Calculations on a single arsenic atom substituted into the molybdenum lattice 3.0 Å beneath the (100) face with rev-vdW-DF2 yield a height of As above the clean surface's top atoms of -3.13 Å, a displacement of As from the lattice site of 0.10 Å, a distance from As to the nearest Mo of 2.69 Å, a Bader charge of As of -0.63 e and a largest displacement of a host atom of 0.06 Å.
With r2SCAN ΔSCF on r2SCAN+rVV10 geometries, we obtain for a surface Si atom (bonded to H and 2 Si, and to S of the adsorbate; 1.4 Å below the adsorbate-free surface's top heavy atom) beside adsorbed atomic S on Si(100)-(2×1) with every dimer capped by one OH and one H, the OH groups aligned on one side of the row (adsorbed at a surface density of 0.85 × 10¹⁴ per cm²) (remark: its lab check passed, but had no case like this; a bond of the surface opens) a core-level Si 2p3/2 binding energy (from the vacuum level of the adsorbate-free surface, calibrated to one measured line) of 104.46 eV, a core-level Si 2p3/2 binding-energy shift (relative to the substrate's own line) of 0.89 eV, an initial-state part of the Si 2p3/2 shift (relative to the substrate's own line) of 0.44 eV and a final-state (screening) part of the Si 2p3/2 shift (relative to the substrate's own line) of 0.45 eV.
With r2SCAN+rVV10, we obtain for SiCl₄ adsorbed on NH₂/NH₃-terminated GaN(0001), 3 NH₂ and 1 NH₃ per 4 top Ga atoms (molecular adsorption, coverage 0.95 nm⁻²) (remark: the slab has an unscreened polarization field; at best metastable, as a reacted form is lower in r2SCAN+rVV10) a net Bader charge on the adsorbate of 0.00 e and a vacuum level shift on adsorption of -0.07 eV.
Calculations on the reaction SiH3Cl(g) → SiH3* + Cl* (dissociative adsorption; SiH3 goes to the Ge atom and Cl to the Si atom) at the two atoms of one dimer (bare Si and bare Ge) on H/Si(001)-(2×1), H-covered everywhere but the reaction site (surface cell area 2.36 nm²) with transition-state theory on ωB97M-V//r2SCAN+rVV10 (remark: r2SCAN+rVV10 missed its lab check on barriers) yield a log10 of the rate constant of crossing the barrier in s⁻¹ (from the adsorbed state, 800 °C) of 10.4 and a log10 of the rate constant of crossing the barrier in s⁻¹ (from the adsorbed state, 1000 °C) of 10.6.
With ωB97M-V//ωB97X-D3(BJ), we obtain for gaseous SnCl3(OEt) (name: trichloro(ethoxo)tin) (remark: not checked against measurements; the ion is at best metastable) an adiabatic ionization energy of 9.79 eV.
With harmonic transition-state theory on rev-vdW-DF2, we obtain for the reaction Ru(dmbd)(CO)3* → Ru(dmbd)(CO)2* + CO* on Ru(0001) precovered with 1.3 dmbd per nm² (1.59 nm² cell, dmbd: 2,3-dimethylbutadiene) (remark: this method missed its lab check on clean surfaces' barriers; a ligand is bound by another atom than usual; may be too fast, as any rise to the separated fragments isn't counted) a log10 of the forward rate constant in s⁻¹ (200 °C) of 12.2, a log10 of the forward rate constant in s⁻¹ (300 °C) of 12.4 and a log10 of the forward rate constant in s⁻¹ (400 °C) of 12.7.
With B2GP-PLYP-D3(BJ)//ωB97X-D3(BJ), we obtain for the gas-phase dissociative electron attachment e⁻ + WO2(OMe) → WO2 + OCH3⁻ (remark: not checked against measurements) a thermochemical threshold energy at 0 K of 3.48 eV.
With PBE0-D3(BJ)/SMD//B3LYP-D4 with no outer waters, we obtain for the aqueous conversion of [TiO(H2O)5]²⁺ (octahedral, singlet) to [Ti(OH)2(H2O)4]²⁺ (octahedral, singlet) (balancing H2O in the liquid state) (remark: not checked against measurements) a standard Gibbs energy change at 25 °C of 5.5 kJ/mol.
Calculations on a Si vacancy near the interface of SiO2 on 4H-SiC(11-20) (in 4H-SiC, 3.8 Å from interface 2, site coordinated by 4 C) with HSE06 (remark: one site in one model; one charge is only metastable; this method missed its lab check) yield a vertical level above valence band of 4H-SiC (charge -3 to -4) of 3.80 eV, a relaxation energy after the vertical transition (charge -3 to -4) of 0.43 eV, a vertical level above valence band of 4H-SiC (charge -4 to -3) of 2.96 eV, a relaxation energy after the vertical transition (charge -4 to -3) of 0.40 eV and a mass-weighted displacement ΔQ between the charge states (-3/-4) of 0.9 amu^½ Å.
With r2SCAN-D4/SMD//B3LYP-D4, we obtain for the aqueous cleavage of the Si-O bond of Si(OH)2-O in the ring Si(OH)2O(Si(OH)2O)2 (a cluster model of strained SiO2) by water (3 additional explicit water molecules, pure water, associative pathway, not the lowest one found) (remark: this method missed its lab check) a Gibbs energy barrier at 25 °C (largest rise from the reactants or any minimum reached first) of 98.9 kJ/mol.
Calculations on CH₃N(CH₃)CH₂C(CH₃)O surface species on a NiSi₂(111) slab with silicon termination with optB88-vdW//rev-vdW-DF2 (remark: the same calculation in rev-vdW-DF2 missed its lab check on binding energies) yield a harmonic free energy of adsorption at 10 Pa (200 °C) of -0.34 eV, a harmonic free energy of adsorption at 10 Pa (300 °C) of -0.01 eV and a harmonic free energy of adsorption at 10 Pa (400 °C) of 0.32 eV.
Calculations on As substituting for Si at the Σ5 (310)[001] symmetric tilt grain boundary in fluorite CoSi2 (one solute atom per 0.89 nm²) with RPBE (remark: not checked against measurements; the host has moments that may be an artifact; the fracture surfaces are metastable) yield a Rice-Wang change in the work of separation per solute atom (negative if embrittling) (solute at its most stable site on either fracture surface) of -1.15 eV.
Calculations on gaseous RuBr3 (name: ruthenium tribromide) with ωB97M-V//ωB97X-D3(BJ) yield a change in the anion's energy on relaxing from the neutral's geometry of -0.69 eV.
With r2SCAN-D4/SMD//B3LYP-D4 with 12 explicit outer waters, we obtain for the loss of H⁺ from [TeOF₂(OH)₃]⁻ to give [TeO₂F₂(OH)₂]²⁻ in aqueous solution (remark: the same calculation in ωB97M-V/SMD missed its lab check; the method's mean absolute error on like measurements is 2.6 log units) a pKa at 25 °C of 3.2.
With r2SCAN + Landauer transport, we obtain for B at the Σ9 symmetric tilt GB in fcc Rh with boundary plane (221) and tilt axis [11̄0] (interstitial, 2.31 solute atoms/nm²) (remark: this method missed its lab check on pure metals' clean boundaries; may not be converged) a specific resistance added to the clean boundary's of 0.033 fΩ m², a specific resistance of 0.438 fΩ m², a mean electron reflection probability of 49.7 % and a Landauer conductance per area of 1.135 ×10¹⁵ S/m².
With r2SCAN, we obtain for tetragonal ZrO₂:Si (P42/nmc, Si at 6.25% of cations) (Zr₃₀Si₂O₆₄ SQS supercell, one configuration, matched to the polar phase's (001) plane at -2% biaxial strain, own lowest-energy orientation) (remark: not checked against measurements) a computed band gap (counting any defect levels) of 4.62 eV.
Calculations on a lithium-for-silicon substitution in Si₂ON₂ (Cmc2₁) with r2SCAN (remark: the spin is unsure) yield a local moment on the Li atom (charge 0, in its PAW sphere) of -0.01 μB and a local moment on the Li atom (charge -1, in its PAW sphere) of -0.01 μB.
With harmonic transition-state theory on optB88-vdW//rev-vdW-DF2, we obtain for the reaction ZrCl2* + H* → ZrCl* + HCl* on Si-terminated ZrSi2(021) (axes c < a < b) (remark: the same calculation in rev-vdW-DF2 missed its lab check on barriers) a log10 of the forward rate constant in s⁻¹ (200 °C, per site at unit coverages) of -8.3, a log10 of the forward rate constant in s⁻¹ (300 °C, per site at unit coverages) of -4.5, a log10 of the forward rate constant in s⁻¹ (400 °C, per site at unit coverages) of -1.7 and a log10 of the backward rate constant in s⁻¹ (300 °C, per site at unit coverages) of 12.8.
With ωB97X-D3(BJ), we obtain for the gas-phase silylation reaction AlH(CH₃)₂ + Si₂H₆ → Al(SiH₃)(CH₃)₂ + SiH₄ a reaction entropy at 298 K and 1 bar of -0.7 J/(mol K) and a zero-point contribution to the reaction enthalpy of 0.4 kJ/mol.
With r2SCAN+rVV10, we obtain for an adsorbed nickel cluster of 6 atoms on clean AlN(101̄0) (most stable of the structures adsorbed flat) a shortest Ni-Ni distance within the cluster of 2.30 Å, a shortest distance to a surface N atom of 1.85 Å, a net Bader charge on the cluster of -0.56 e, a net Hirshfeld spin moment on the cluster of 4.2 μB and an adhesion energy against the free cluster frozen in this shape (positive if bound) of 9.60 eV.
Calculations on the gas-phase reaction ZnEt → Zn + Et with a collision-limit estimate on ωB97M-V//PBE0-D3(BJ) (remark: not checked against measurements) yield a log10 of an upper bound on the high-pressure rate constant in s⁻¹ (200 °C) of 11.1, a log10 of an upper bound on the high-pressure rate constant in s⁻¹ (300 °C) of 11.9 and a log10 of an upper bound on the high-pressure rate constant in s⁻¹ (400 °C) of 12.5.
Calculations on a Zn atom (bonded to 5 O; to 4 O without the defect; 2.87 Å from the defect) at an O vacancy holding one H (charge -1; as H on metal; the missing O was bonded to 1 Ga and 2 Zn; nearest metals In at 1.6 Å, In at 1.8 Å, Zn at 1.9 Å, Zn at 3.5 Å and In at 3.6 Å) in amorphous In-Ga-Zn oxide (In:Ga:Zn = 5:1:3) with HSE06 on r2SCAN geometries (remark: such values missed their lab check; a learned potential made the glass; it may ionize in a larger cell; metals trap two of the electrons, and in HSE06 such forms are almost never as stable as charge +1) yield a quadrupole coupling C_Q of ⁶⁷Zn of 17.6 MHz.
Calculations on gaseous C2H5 (name: ethyl radical) with ωB97X-D3(BJ) yield a C-C distance of 1.487 Å, a shortest C-H bond length of 1.083 Å and a longest C-H bond length of 1.101 Å.
With r2SCAN+rVV10, we obtain for the reaction O-H* + SiH3Me → O-SiH2Me* + H2 (SiH3Me = methylsilane) on amorphous Al2O3 with 7.2 OH per nm² (1.11 nm² cell) (remark: not checked against measurements; one patch of a glass that a learned potential made; the slab has a lower form) a reaction energy (from the separated reactants to the separated products, with the surface annealed) of -0.80 eV.